Calculated properties

| Compound | Functional | Energy referenced to the starting point [eV] |
|---|---|---|
| SiO2: α-quartz with 1 N and 2 Si added, and 1 O removed, in charge state −1, structure 263fb5 | PBEsol | -1.58 |